DFT results

Calculations on PaCsSe3 (R-3m, No. 166) with r2SCAN+rVV10 yield a density of 5.59 g/cm^3, a decomposition energy (negative if stable) of 31 meV/atom and a cohesion energy of 4.76 eV atom⁻¹.